Calculated properties

crystal & case & method & remark & defect level (+1/0) above E$_V$ of a-ZrO$_2$ [eV] \\
\hline
interstitial H near the a-ZrO$_2$/a-Al$_2$O$_3$ interface & 5.8 Å into the amorphous ZrO2 from interface 2, bonded to 1 O at charge +1, bonded to 2 Zr at charge -1 & r²SCAN & one site in one model; one charge is only metastable; the glass itself may hold the carrier; the H stays a proton, with its electrons on the stack's own atoms; its depth differs with its charge; the same calculation in HSE06 missed its lab check & 4.15 \\